Computed values

Crystal, Space group, Functional, Result
MoO2, "Pnma, #62", harmonic phonons in HSE06 (as a correction to r2SCAN's), mean phonon frequency by HSE06 435 cm⁻¹; zero-point energy by HSE06 80.9 meV per atom; lowest phonon among the waves that double the cell (negative if imaginary) by HSE06 79 cm⁻¹; top of the phonon spectrum by HSE06 847 cm⁻¹; root-mean-square displacement of O along one axis at 0 K by HSE06 0.0494 Å; mean force constant of O by HSE06 274 N/m
Zn2SeS, P-4m2, harmonic phonons in HSE06 (as a correction to r2SCAN's), mean phonon frequency by HSE06 181 cm⁻¹; zero-point energy by HSE06 33.7 meV per atom; lowest frequency by HSE06 among the waves that double the primitive cell (negative if imaginary) 59.2 cm⁻¹; top of the phonon spectrum by HSE06 322 cm⁻¹
BaMg2O3, Immm, harmonic phonons in HSE06 (as a correction to r2SCAN's), mean phonon frequency by HSE06 323 cm⁻¹; zero-point energy by HSE06 60.1 meV per atom; lowest phonon among the waves that double the cell (negative if imaginary) by HSE06 58 cm⁻¹; top of the phonon spectrum by HSE06 626 cm⁻¹; root-mean-square displacement of O along one axis at 0 K by HSE06 0.0571 Å; mean force constant of O by HSE06 153 N/m
hexagonal YGaO3, "P6_3cm, #185", harmonic phonons in HSE06 (as a correction to r2SCAN's), mean phonon frequency by HSE06 350 cm⁻¹; zero-point energy by HSE06 65.1 meV per atom; lowest phonon among the waves that double the cell (negative if imaginary) by HSE06 61 cm⁻¹; top of the phonon spectrum by HSE06 733 cm⁻¹; root-mean-square displacement of O along one axis at 0 K by HSE06 0.0528 Å; mean force constant of O by HSE06 200 N/m
Sr6ScGa(BO3)6, "R-3, #148", harmonic phonons in HSE06 (as a correction to r2SCAN's), mean phonon frequency by HSE06 481 cm⁻¹; zero-point energy by HSE06 89.4 meV per atom; lowest phonon among the waves that double the cell (negative if imaginary) by HSE06 67 cm⁻¹; top of the phonon spectrum by HSE06 1381 cm⁻¹; root-mean-square displacement of Sr along one axis at 0 K by HSE06 0.0404 Å; mean force constant of Sr by HSE06 113.6 N/m
FeVMoO7, "P-1, #2", "harmonic phonons in HSE06 (as a correction to r2SCAN's, with PBEsol+U's Born charges)", mean phonon frequency by HSE06 401 cm⁻¹; zero-point energy by HSE06 74.6 meV per atom; lowest phonon among the waves that double the cell (negative if imaginary) by HSE06 37 cm⁻¹; top of the phonon spectrum by HSE06 1073 cm⁻¹; root-mean-square displacement of V along one axis at 0 K by HSE06 0.0381 Å; mean force constant of V by HSE06 797 N/m
popovite (Cu5O2(AsO4)2), -, harmonic phonons in HSE06 (with PBEsol+U's Born charges), mean phonon frequency by HSE06 375 cm⁻¹; zero-point energy by HSE06 69.7 meV per atom; lowest phonon among the waves that double the cell (negative if imaginary) by HSE06 30 cm⁻¹; top of the phonon spectrum by HSE06 915 cm⁻¹; root-mean-square displacement of O along one axis at 0 K by HSE06 0.0582 Å; mean force constant of O by HSE06 268 N/m
K2V3O8, "P4bm, #100", harmonic phonons in HSE06 (with PBEsol+U's Born charges), mean phonon frequency by HSE06 372 cm⁻¹; zero-point energy by HSE06 69.1 meV per atom; lowest phonon among the waves that double the cell (negative if imaginary) by HSE06 21 cm⁻¹; top of the phonon spectrum by HSE06 1097 cm⁻¹; mean force constant of V by HSE06 762 N/m; mean frequency of V's vibrations by HSE06 401 cm⁻¹